NbO5Ta (space group Pmn21), +2% uniaxial strain along [001] by PET-MAD-S 1.6 (machine-learned potential) => energy relative to the unstrained structure 3.661 meV per atom, longitudinal stress in uniaxial tension (+) or compression (−) 4.157 GPa